Computed values

Task: estimate the HSE06 hybrid DFT result for Ba2HfO4 [I4/mmm, No. 139].
Answer: theoretical E_g (direct) 5.05 eV and theoretical band gap in the presence of spin-orbit coupling 4.85 eV

Task: estimate the HSE06 hybrid DFT result for Bi2In2Se5 [P-3m1, No. 164].
Answer: theoretical E_g (direct) 0.75 eV and theoretical band gap in the presence of spin-orbit coupling 0.14 eV